DFT results

Within r2SCAN meta-GGA, monoclinic Ag3CuSi2Te8Zn2 [C2] (remark: doubtful: it includes the strain energy of another functional's geometry) is found to have an energy of mixing from Cu2ZnSiTe4 and Ag2ZnSiTe4 in the I-42m structure of 5.568 meV/atom.

Cu3AgZn2Si2Te8 [C2] was studied in HSE06 hybrid DFT (remark: doubtful: it includes the strain energy of another functional's geometry), where its energy of mixing from Cu2ZnSiTe4 and Ag2ZnSiTe4 in the I-42m structure equals 4.640 meV/atom.